r²SCAN gives Ca$_5$Ga$_5$Sn [No. 187] a L* value of 79, a CIELAB a* of 2, a CIELAB b* (+ yellow, − blue) of -3 and a C* (CIELAB color) of 3. r²SCAN+rVV10 predicts that AgMo$_6$Se$_6$ [No. 12] has a L* value of 71, a CIELAB a* of -1, a CIELAB b* (+ yellow, − blue) of -2 and a C* (CIELAB color) of 3.